Computed values

crystal & space group & system & method & result & observed \\
\hline
RuWO5 & Amm2 & - & CHGNet 0.3.0 (machine-learned potential) & lowest zone-center optical phonon frequency (negative if imaginary) 69.95 cm⁻¹ & - \\
magnesium gallium scandium oxide (MgGaScO$_4$) & Imma & - & MACE-MPA-0+D3(BJ) (machine-learned potential) & enthalpy of formation -2.91 eV/atom & - \\
Ru7Co & Im-3m & - & PBE & V/N 13.9 Å³/atom & - \\
indium gallium phosphide (InGaP$_2$) & Cm & under an applied pressure of 1.5 GPa & HSE06@PBE & theoretical bandgap energy 2.01 eV & InGaP2 (phase not stated): band gap 1.83 eV (p-type) \\